Calculated properties

* amorphous ternary oxide containing gallium and zinc in a mole ratio of 1 to 5, O atom (neighbours Zn at 1.91 Å (which has 3 O), Zn at 1.93 Å (3 O), Zn at 2.01 Å (3 O), Zn at 2.03 Å (4 O); 2.99 Å from the defect) at an O vacancy (charge +1; the missing O was bonded to 5 Zn; nearest metals Zn at 2.2 Å, Zn at 2.2 Å, Zn at 2.3 Å, Zn at 2.4 Å and Zn at 2.7 Å): HSE06 on r2SCAN geometries (remark: not checked against measurements; a learned potential made the glass; it may ionize in a larger cell; this form is never the stable one in HSE06) isotropic hyperfine interaction constant of the ¹⁷O nucleus -91.0 MHz, smallest-magnitude ¹⁷O A-tensor principal component -82.0 MHz, ¹⁷O hyperfine tensor eigenvalue of second-largest magnitude -83.0 MHz, largest-magnitude principal component of the oxygen-17 hyperfine interaction -107 MHz
* amorphous In-Ga-Zn oxide (In:Ga:Zn = 5:1:3), O atom (neighbours Ga at 1.83 Å (which has 3 O), In at 2.13 Å (5 O), In at 2.31 Å (5 O); 2.75 Å from the defect) at an O vacancy (charge +1; the missing O was bonded to 1 Ga and 2 Zn; nearest metals Ga at 1.8 Å, Zn at 2.0 Å, Zn at 2.2 Å, In at 2.9 Å and Ga at 3.4 Å): HSE06 on r2SCAN geometries (remark: not checked against measurements; a learned potential made the glass; this form is never the stable one in HSE06) isotropic hyperfine interaction constant of the ¹⁷O nucleus -28.4 MHz, smallest-magnitude ¹⁷O A-tensor principal component -17.2 MHz, ¹⁷O hyperfine tensor eigenvalue of second-largest magnitude -17.9 MHz, largest-magnitude principal component of the oxygen-17 hyperfine interaction -50.2 MHz
* a-InGaZnO (In:Ga:Zn = 1:3:2), O atom (neighbours Ga at 1.89 Å (which has 4 O), Ga at 1.90 Å (4 O), Zn at 2.26 Å (5 O), In at 2.37 Å (4 O); 2.73 Å from the defect) at an O vacancy (charge +1; the missing O was bonded to 1 In and 2 Ga; nearest metals In at 2.1 Å, Ga at 2.1 Å, Ga at 2.8 Å, Ga at 3.2 Å and Ga at 3.3 Å): LAK on r2SCAN geometries (remark: not checked against measurements; a learned potential made the glass; it may ionize in a larger cell; this form is never the stable one in HSE06) isotropic hyperfine interaction constant of the ¹⁷O nucleus -148 MHz, smallest-magnitude ¹⁷O A-tensor principal component -138 MHz, ¹⁷O hyperfine tensor eigenvalue of second-largest magnitude -138 MHz, largest-magnitude principal component of the oxygen-17 hyperfine interaction -169 MHz
* a-InGaZnO (In:Ga:Zn = 2:3:1), O atom (neighbours Ga at 1.90 Å (which has 3 O), Ga at 1.96 Å (5 O), In at 2.13 Å (5 O); 2.66 Å from the defect) at an O vacancy holding two H (charge +1; as H2; the missing O was bonded to 1 In, 2 Ga and 1 Zn; nearest metals Ga at 2.1 Å, Ga at 2.3 Å, In at 2.4 Å, Zn at 2.8 Å and Ga at 3.4 Å): r²SCAN (remark: not checked against measurements; a learned potential made the glass; this form is never the stable one in HSE06) isotropic hyperfine interaction constant of the ¹⁷O nucleus -52.9 MHz, smallest-magnitude ¹⁷O A-tensor principal component -43.1 MHz, ¹⁷O hyperfine tensor eigenvalue of second-largest magnitude -43.4 MHz, largest-magnitude principal component of the oxygen-17 hyperfine interaction -72.3 MHz
* InGaZnO4 (amorphous, low density, 5.53 g/cm³), O atom (neighbours In at 2.07 Å (which has 4 O), Zn at 2.21 Å (5 O), In at 2.27 Å (5 O), In at 2.30 Å (4 O); 2.76 Å from the defect) at an O vacancy (charge +1; the missing O was bonded to 1 In, 1 Ga and 1 Zn; nearest metals In at 2.3 Å, Zn at 2.3 Å, Ga at 2.6 Å, Zn at 3.2 Å and Zn at 3.4 Å): LAK on r2SCAN geometries (remark: not checked against measurements; a learned potential made the glass; it may ionize in a larger cell) isotropic hyperfine interaction constant of the ¹⁷O nucleus -98.0 MHz, smallest-magnitude ¹⁷O A-tensor principal component -85.0 MHz, ¹⁷O hyperfine tensor eigenvalue of second-largest magnitude -86.0 MHz, largest-magnitude principal component of the oxygen-17 hyperfine interaction -123 MHz
* amorphous In-Ga-Zn oxide (In:Ga:Zn = 4:1:1), O atom (neighbours In at 2.11 Å (which has 6 O), In at 2.23 Å (5 O), In at 2.26 Å (6 O), In at 2.48 Å (6 O); 2.39 Å from the defect) at interstitial H (charge 0; as H on metal; nearest metals In at 2.2 Å, In at 2.6 Å, Ga at 2.6 Å, In at 2.7 Å and In at 3.0 Å): r²SCAN (remark: a learned potential made the glass; the structure isn't a minimum in HSE06; this form is never the stable one in HSE06) isotropic hyperfine interaction constant of the ¹⁷O nucleus -25.4 MHz, smallest-magnitude ¹⁷O A-tensor principal component -0.5 MHz, ¹⁷O hyperfine tensor eigenvalue of second-largest magnitude -1.0 MHz, largest-magnitude principal component of the oxygen-17 hyperfine interaction -74.8 MHz
* amorphous In-Ga-Zn oxide (In:Ga:Zn = 1:1:2), O atom (neighbours Zn at 1.88 Å (which has 3 O), Zn at 1.95 Å (4 O), In at 2.17 Å (6 O); H at 2.28 Å; 2.28 Å from the defect) with the most spin in its sphere at interstitial H (charge 0; as H on metal; nearest metals Zn at 1.7 Å, Zn at 2.0 Å, Ga at 2.6 Å, Ga at 3.3 Å and In at 3.3 Å): r²SCAN (remark: a learned potential made the glass; the structure isn't a minimum in HSE06; this form is never the stable one in HSE06) isotropic hyperfine interaction constant of the ¹⁷O nucleus -38.0 MHz, smallest-magnitude ¹⁷O A-tensor principal component 12.0 MHz, ¹⁷O hyperfine tensor eigenvalue of second-largest magnitude 12.0 MHz, largest-magnitude principal component of the oxygen-17 hyperfine interaction -137 MHz
* amorphous ternary oxide containing gallium and zinc in a mole ratio of 1 to 2, O atom (neighbours Ga at 1.85 Å (which has 4 O), Zn at 1.89 Å (4 O), Zn at 1.93 Å (3 O); 3.22 Å from the defect) at an O vacancy holding one H (charge 0; as H on metal; the missing O was bonded to 1 Ga and 3 Zn; nearest metals Ga at 1.8 Å, Zn at 2.1 Å, Zn at 2.2 Å, Zn at 3.0 Å and Ga at 3.3 Å): LAK on r2SCAN geometries (remark: not checked against measurements; a learned potential made the glass; this form is never the stable one in HSE06) isotropic hyperfine interaction constant of the ¹⁷O nucleus -57.9 MHz, smallest-magnitude ¹⁷O A-tensor principal component -48.7 MHz, ¹⁷O hyperfine tensor eigenvalue of second-largest magnitude -48.7 MHz, largest-magnitude principal component of the oxygen-17 hyperfine interaction -76.4 MHz